Computed values

With B3LYP-D4/C-PCM with no outer waters, we obtain for [Ce(NH$_3$)(H$_2$O)$_8$]⁴⁺ in aqueous solution (tricapped trigonal prismatic, singlet) a r(Ce–NH₃) of 2.510 Å, a shortest bond distance between cerium and an aqua ligand of 2.435 Å and a maximum Ce–O(water) bond length of 2.468 Å.